Simulation summary

DFT-PBEsol run on TaPd7 intermetallic (C2/m, monoclinic) finished: power reflection coefficient at 589 nm = 64.96 %, index of refraction at 589 nm = 3.441, index of refraction at 193 nm = 0.987, imaginary refractive index (193 nm) = 1.886
HSE06+BSE run on LiNbO3-type ZnGeO3 (R3c), -2.4% biaxial strain in the (11-20) plane, other dimensions held finished: power reflection coefficient at 589 nm = 11.51 %, index of refraction at 589 nm = 2.027
mBEEF run on Hf2ZrVO8 (P-42m) finished: power reflection coefficient at 589 nm = 17.94 %, index of refraction at 589 nm = 2.470, imaginary refractive index (589 nm) = 0.011, index of refraction at 193 nm = 2.428, imaginary refractive index (193 nm) = 1.118
DFT-r2SCAN run on CaCdCu4O6 (Pmm2), -0.5% biaxial strain in the (001) plane finished: power reflection coefficient at 589 nm = 18.00 %, index of refraction at 589 nm = 1.926, imaginary refractive index (589 nm) = 0.913, index of refraction at 193 nm = 1.789, imaginary refractive index (193 nm) = 0.948
OFR2 run on TlGeP (P3m1, trigonal) finished: power reflection coefficient at 589 nm = 42.00 %, index of refraction at 589 nm = 3.584, imaginary refractive index (589 nm) = 1.925, index of refraction at 193 nm = 0.969, imaginary refractive index (193 nm) = 2.310
HSE06+BSE run on MgZrO3 (Amm2) finished: power reflection coefficient at 589 nm = 11.67 %, index of refraction at 589 nm = 2.038
r2SCAN-L run on HfPd4Al3 intermetallic (R-3m, rhombohedral) finished: power reflection coefficient at 589 nm = 56.42 %, index of refraction at 589 nm = 2.402, imaginary refractive index (589 nm) = 3.236, index of refraction at 193 nm = 1.739, imaginary refractive index (193 nm) = 1.991
DFT-r2SCAN run on Nb (Im-3m), -0.8% biaxial strain in the (110) plane finished: power reflection coefficient at 589 nm = 54.19 %, imaginary refractive index (589 nm) = 3.187, index of refraction at 193 nm = 0.813, imaginary refractive index (193 nm) = 3.026 [experiment: unstrained Nb (Im-3m): refractive index = 2.89 (at 506 nm)]
DFT-PBEsol run on Hf6PtAl2 intermetallic (P-62m, hexagonal), under uniaxial strain of +0.8% in the [1-100] direction finished: power reflection coefficient at 589 nm = 53.70 %, index of refraction at 589 nm = 3.975, imaginary refractive index (589 nm) = 3.097, index of refraction at 193 nm = 1.540, imaginary refractive index (193 nm) = 2.031
G0W0+BSE run on Mg3CdS4 (magnesium cadmium sulfide) (P-43m, cubic) finished: power reflection coefficient at 589 nm = 13.80 %, index of refraction at 589 nm = 2.182
G0W0+BSE run on cubic perovskite lead titanate finished: power reflection coefficient at 589 nm = 22.65 %, index of refraction at 589 nm = 2.816 [experiment: PbTiO3 (tetragonal, P4mm): refractive index = 2.75 (at 589 nm)]
DFT-r2SCAN run on CuTlS2 (copper thallium sulfide) (P-4m2, tetragonal) finished: power reflection coefficient at 589 nm = 27.57 %, index of refraction at 589 nm = 2.409, imaginary refractive index (589 nm) = 1.297, index of refraction at 193 nm = 1.969, imaginary refractive index (193 nm) = 1.669